Calculated properties

Formula & System & Theory & Remark & Result \\
\hline
free-standing (100) slab of nonpolar orthorhombic (Pbcn) ZrO$_2$ with 2 cation layers & pristine surface, indexed using lattice parameters 5.0, 5.6 and 5.2 Å & HSE06 on r2SCAN+rVV10 geometries & not checked against measurements; the Pbcn crystal isn't quite a minimum; the film left that phase as it relaxed, and what it became depends on the search & surface excess energy per unit area relative to the parent crystal, averaged over both sides 1.096 J/m²; relative energy ΔE referenced to monoclinic P21/c bulk 1107.5 meV per cation; abs. face-to-face vacuum-level offset 0.00 eV \\
unsupported (111) nanosheet comprising 3 cationic layers of orthorhombic Pca21-Hf$_{0.5}$Zr$_{0.5}$O$_2$ & polar axis along c, alternating Hf and Zr planes, 4 H$_2$O adsorbed per 45 Å² surface cell on each side & LDA on r2SCAN+rVV10 geometries & not checked against measurements; includes the effect of the field from its faces' net charge & slab energy in excess of the bulk crystal and free H$_2$O at 0 K, divided by the total area of both surfaces -0.667 J/m²; excess energy over the bulk monoclinic (P21/c) polymorph and free H$_2$O molecules at 0 K -271.6 meV per cation \\
a free-standing (111) film of 5 cation layers cut from polar orthorhombic (Pca21) HfO2 & polar axis c, at -1.5% biaxial strain, bare & LDA on r2SCAN+rVV10 geometries & not checked against measurements; includes the effect of the field from its faces' net charge & surface excess energy per unit area, averaged over both sides and referenced to the equally strained crystal 1.628 J/m²; energy with respect to strain-free monoclinic bulk (P21/c) 491.7 meV per cation \\